compound  space group  theory  result
CaZn3Ge2  C2/m  r2SCAN  average Bader volume of Ca 14.6 Å3; average Bader volume of Zn 15.6 Å3; average Bader volume of Ge 25.2 Å3
La2AsTe  P4/mmm  r2SCAN+rVV10  small-sphere absorption in water over the 400–700 nm range 11 μm²/μm³; small-sphere absorption in water over the 700–1350 nm range 16 μm²/μm³
La3Ag4Al4  Immm  r2SCAN  mean Bader charge on lanthanum atoms 1.47 e; mean Bader charge on silver atoms -1.39 e; mean Bader charge on aluminum atoms 0.29 e
GaAsO3  Pcca  r2SCAN  hole effective mass along the a axis 0.71 m_e; m_h* (∥ b) 1.6 m_e; hole mass parallel to the c-axis 2.3 m_e